Computed values

Calculations on an O atom (neighbours Ga at 1.89 Å (which has 5 O), Zn at 1.98 Å (4 O), In at 2.11 Å (6 O), Zn at 2.48 Å (6 O)) in In-Ga-Zn oxide (amorphous, 1:3:6 metal atomic ratio) (melt-quench model no. 4, without defects, 1 eV smearing, energy calibration from the experimental ZnO peak position) with r2SCAN with half a core hole (remark: such values missed their lab check; a learned potential made the glass) yield an onset of the O K-edge absorption (where the cross-section reaches 0.25 Mb) of 532.36 eV, a centroid of the O K-edge absorption (over 528 to 548 eV) of 538.72 eV, a peak energy of the O K-edge absorption (1st of 3 peaks) of 534.6 eV, a peak energy of the O K-edge absorption (2nd of 3 peaks) of 537.1 eV and a peak energy of the O K-edge absorption (3rd of 3 peaks) of 540.5 eV.